Simulation summary

1. 4H-SiC, defect pair of P replacing Si and an O interstitial defect (P_Si–Oᵢ), 4H polytype, charge 0, spin 1/2, on the hexagonal site of Si, about Cs symmetry, nucleus: C with 4 Si at 1.88 to 1.90 Å, 3.52 Å from the atom with the most spin, mean of 2 alike: HSE06 (remark: this charge is never the stable one) principal ¹³C hyperfine coupling constant of smallest magnitude 19.2 MHz, A(¹³C) principal value (second largest in magnitude) 19.4 MHz, largest-magnitude principal value of the ¹³C hyperfine tensor 20.1 MHz, core contribution to A_iso(¹³C) 0.46 MHz